beta-boric oxide | r²SCAN | ΔE<sub>f</sub>: -2.53 eV atom⁻¹; vs experiment: B2O3 (hexagonal, P3121): formation enthalpy = -1272.8 kJ/mol (298 K)
TmSeO<sub>3</sub>F (space group P2<sub>1</sub>/c) | r²SCAN | ΔE<sub>f</sub>: -2.62 eV atom⁻¹
CsAgCl2 (space group P4/nmm) | r2SCAN+rVV10 | ΔE<sub>f</sub>: -1.51 eV atom⁻¹
O'3-NaNiO2 (space group C2/m) | r2SCAN+U | ΔE<sub>f</sub>: -1.36 eV atom⁻¹
AuCrSe2 (space group R-3m) | r²SCAN | ΔE<sub>f</sub>: -0.56 eV atom⁻¹
Al<sub>2</sub>Cu<sub>2</sub>Se<sub>3</sub>S (space group C2) | r²SCAN | ΔE<sub>f</sub>: -0.80 eV atom⁻¹
GaPdLiF<sub>6</sub> (space group P-31c) | r²SCAN | ΔE<sub>f</sub>: -2.48 eV atom⁻¹
Dy2FeC4 (space group Ibam) | r²SCAN | ΔE<sub>f</sub>: -0.37 eV atom⁻¹
Ti<sub>7</sub>Ca<sub>2</sub>O<sub>16</sub> (space group R-3) | r²SCAN | ΔE<sub>f</sub>: -3.34 eV atom⁻¹
CoV<sub>2</sub>O<sub>10</sub>P<sub>2</sub> (space group P2<sub>1</sub>/c) | r2SCAN+U | ΔE<sub>f</sub>: -2.38 eV atom⁻¹
LuO<sub>2</sub>H<sub>2</sub>Cl (space group P2<sub>1</sub>/m) | r2SCAN+rVV10 | ΔE<sub>f</sub>: -2.32 eV atom⁻¹
SrHfSi3O9 (space group P-6c2) | r²SCAN | ΔE<sub>f</sub>: -3.29 eV atom⁻¹